Calculated properties

| Compound | Case | Theory | avg. Bader charge (bonded W neighbors, pre-kick) [e] |
|---|---|---|---|
| (110) surface of tungsten, initially bare, with 28.3 hydrogen atoms added per square nanometer | recoil ejection of WH from the surface, WH kicked as a whole normal to and out of the surface, 10 W-W and 4 W-H bonds to the surface, W lying 1.73 Å below the top atom, 0.85 nm² lateral cell, 0 K | r2SCAN | 0.30 |